Compound; Space group; System; Method; Remark; Result
SrCaGeS4; P21/m; electrons; HSE06 + SOC; -; "Seebeck coefficient at 900 K (doping 1e+18 per cm³) -688 μV/K; Seebeck coefficient at 900 K (doping 1e+19 per cm³) -491 μV/K; Seebeck coefficient at 900 K (doping 1e+20 per cm³) -300 μV/K; Seebeck coefficient at 900 K (doping 1e+21 per cm³) -138 μV/K"
zinc-blende InSb; -; p-type conduction; HSE06 + SOC; -; "Seebeck coefficient at 900 K (doping 1e+18 per cm³) -58 μV/K; Seebeck coefficient at 900 K (doping 1e+19 per cm³) 198 μV/K; Seebeck coefficient at 900 K (doping 1e+20 per cm³) 175 μV/K"
TiP-type HfP; -; electron transport; r2SCAN + SOC; The undoped crystal's own electrons and holes change the coefficient by 10 μV/K or more up to 10²¹ per cm³ at 300 K, up to 10²¹ at 600 K and up to 10²¹ at 900 K, and the second set's often at heavier doping and lower temperature too. Those values hang on the overlap, and on giving electrons and holes the same relaxation time. r2SCAN can close a real gap; "Seebeck coefficient at 900 K (doping 1e+18 per cm³) -27 μV/K; Seebeck coefficient at 900 K (doping 1e+19 per cm³) -27 μV/K; Seebeck coefficient at 900 K (doping 1e+20 per cm³) -28 μV/K; Seebeck coefficient at 900 K (doping 1e+21 per cm³) -33 μV/K"
ZnBeSe2; Cm, no. 8; p-type conduction; r2SCAN + SOC; -; "Seebeck coefficient at 900 K (doping 1e+18 per cm³) 654 μV/K; Seebeck coefficient at 900 K (doping 1e+19 per cm³) 456 μV/K; Seebeck coefficient at 900 K (doping 1e+20 per cm³) 270 μV/K; Seebeck coefficient at 900 K (doping 1e+21 per cm³) 122 μV/K"
Y3ScO6; Cmc21, no. 36; electron transport; HSE06 + SOC; -; "Seebeck coefficient at 900 K (doping 1e+18 per cm³) -766 μV/K; Seebeck coefficient at 900 K (doping 1e+19 per cm³) -568 μV/K; Seebeck coefficient at 900 K (doping 1e+20 per cm³) -369 μV/K; Seebeck coefficient at 900 K (doping 1e+21 per cm³) -170 μV/K"
MoP4; C2/c, no. 15; p-type conduction; r2SCAN + SOC; The undoped crystal's own electrons and holes change the coefficient by 10 μV/K or more up to 10²⁰ per cm³ at 300 K, up to 10²⁰ at 600 K and up to 10²⁰ at 900 K, and the second set's often at heavier doping and lower temperature too. Those values, of which some even have their sign reversed, hang on the overlap, and on giving electrons and holes the same relaxation time. r2SCAN can close a real gap. HSE06 gives these bands a gap of 0.03 eV; "Seebeck coefficient at 900 K (doping 1e+18 per cm³) -16 μV/K; Seebeck coefficient at 900 K (doping 1e+19 per cm³) -15 μV/K; Seebeck coefficient at 900 K (doping 1e+20 per cm³) 0 μV/K; Seebeck coefficient at 900 K (doping 1e+21 per cm³) 63 μV/K"
C6H5NO7PbS; P-1, no. 2; electron transport; r2SCAN + SOC; The electrons are so heavy that they may hop rather than move in bands, which the calculation assumes; "Seebeck coefficient at 900 K (doping 1e+18 per cm³) -764 μV/K; Seebeck coefficient at 900 K (doping 1e+19 per cm³) -566 μV/K; Seebeck coefficient at 900 K (doping 1e+20 per cm³) -367 μV/K; Seebeck coefficient at 900 K (doping 1e+21 per cm³) -165 μV/K"
InAl3P4; P-43m, no. 215; electron transport; HSE06 + SOC; -; "Seebeck coefficient at 900 K (doping 1e+18 per cm³) -645 μV/K; Seebeck coefficient at 900 K (doping 1e+19 per cm³) -448 μV/K; Seebeck coefficient at 900 K (doping 1e+20 per cm³) -255 μV/K; Seebeck coefficient at 900 K (doping 1e+21 per cm³) -103 μV/K"
WMo2Te6; P3m1; electrons; HSE06 + SOC; -; "Seebeck coefficient at 900 K (doping 1e+18 per cm³) -406 μV/K; Seebeck coefficient at 900 K (doping 1e+19 per cm³) -529 μV/K; Seebeck coefficient at 900 K (doping 1e+20 per cm³) -338 μV/K; Seebeck coefficient at 900 K (doping 1e+21 per cm³) -155 μV/K"
thortveitite-type In2Ge2O7; C2/m, no. 12; p-type conduction; HSE06 + SOC; -; "Seebeck coefficient at 900 K (doping 1e+18 per cm³) 855 μV/K; Seebeck coefficient at 900 K (doping 1e+19 per cm³) 657 μV/K; Seebeck coefficient at 900 K (doping 1e+20 per cm³) 458 μV/K; Seebeck coefficient at 900 K (doping 1e+21 per cm³) 263 μV/K"
K2NaAlP2; Ibam, no. 72; electron transport; r2SCAN + SOC; -; "Seebeck coefficient at 900 K (doping 1e+18 per cm³) -652 μV/K; Seebeck coefficient at 900 K (doping 1e+19 per cm³) -454 μV/K; Seebeck coefficient at 900 K (doping 1e+20 per cm³) -262 μV/K; Seebeck coefficient at 900 K (doping 1e+21 per cm³) -107 μV/K"
Na2Si2O5; P21/c; holes; HSE06 + SOC; The holes are so heavy that they may hop rather than move in bands, which the calculation assumes; "Seebeck coefficient at 900 K (doping 1e+18 per cm³) 861 μV/K; Seebeck coefficient at 900 K (doping 1e+19 per cm³) 663 μV/K; Seebeck coefficient at 900 K (doping 1e+20 per cm³) 464 μV/K; Seebeck coefficient at 900 K (doping 1e+21 per cm³) 265 μV/K"